Simulation summary

With HSE06, we obtain for the Be–O complex (Be(C)–O(C)) in diamond (carbon) (charge -1, spin 1/2, about Cs symmetry, nucleus: C with 4 C at 1.53 to 1.55 Å, 2.33 Å from the atom with the most spin) a principal ¹³C hyperfine value (smallest in size) of 32.4 MHz, a principal ¹³C hyperfine value (middle in size) of 32.9 MHz, a principal ¹³C hyperfine value (largest in size) of 44.1 MHz and a core-polarization part of the isotropic ¹³C hyperfine coupling of -3.05 MHz.